DFT results

SevenNet-l3i5 (machine-learned potential) gives NbWCo4 [P-6m2] (+2.4% shear strain between [0001] and [1-100]) an energy relative to the unstrained structure of 1.265 meV atom⁻¹ and a shear stress of 1.372 GPa.
GFN1-xTB (tight binding) predicts that tungsten disulphide [P63/mmc] (-3% biaxial strain in the (0001) plane, other dimensions held) has an energy relative to the unstrained structure of 24.99 meV atom⁻¹ and a mean biaxial stress (tension positive) of -8.281 GPa.
DFT-LDA predicts that an atomically thin sheet of ordered W0.5Mo0.5S2 (+1% biaxial strain in its plane) has an energy relative to the unstrained structure of 2.857 meV atom⁻¹ and a mean normal membrane stress (tension positive) of 1.792 N/m.
GGA-PBEsol gives beta-cristobalite silicon dioxide [Fd-3m] (+0.5% biaxial strain in the (111) plane) an energy relative to the unstrained structure of 0.795 meV atom⁻¹ and a mean biaxial stress (tension positive) of 1.396 GPa.
PET-OMat-S (machine-learned potential) predicts that an atomically thin sheet of Bi2SSeTe (-1.5% biaxial strain in its plane) has an energy relative to the unstrained structure of 2.997 meV atom⁻¹ and a mean normal membrane stress (tension positive) of -1.042 N/m.
DFT-LDA gives FeNbSe4 [Cm] (+0.5% biaxial strain in the (100) plane) (remark: doubtful: it includes the strain energy of another functional's geometry) an energy relative to the unstrained structure of 1.222 meV atom⁻¹.
MACE-MPA-0 (machine-learned potential) predicts that Ti4WC5 [R-3m] (-0.8% biaxial strain in the (0001) plane) has an energy relative to the unstrained structure of 2.442 meV atom⁻¹ and a mean biaxial stress (tension positive) of -4.864 GPa.
GFN1-xTB (tight binding) predicts that wurtzite indium(III) arsenide [P63mc] (+0.75% shear strain between [1-100] and [11-20]) has an energy relative to the unstrained structure of 0.073 meV atom⁻¹ and a shear stress of 0.109 GPa.
DFT-LDA gives zinc-blende ZnSe (-4.5% biaxial strain in the (001) plane, other dimensions held) an energy relative to the unstrained structure of 47.89 meV atom⁻¹ and a mean biaxial stress (tension positive) of -8.644 GPa.
GGA-PBE gives tungsten(VI) oxide [P-421m] (+1.5% biaxial strain in the (001) plane) an energy relative to the unstrained structure of 2.620 meV atom⁻¹ and a mean biaxial stress (tension positive) of 1.692 GPa.
DFT-LDA gives SrPbTiSnO6 [Pmm2] (+3% biaxial strain in the (001) plane, other dimensions held) (remark: doubtful) an energy relative to the unstrained structure of 25.86 meV atom⁻¹.
GGA-PBEsol predicts that tricalcium tungstate [R-3] (+2% biaxial strain in the (0001) plane, other dimensions held) has an energy relative to the unstrained structure of 8.107 meV atom⁻¹ and a mean biaxial stress (tension positive) of 5.063 GPa.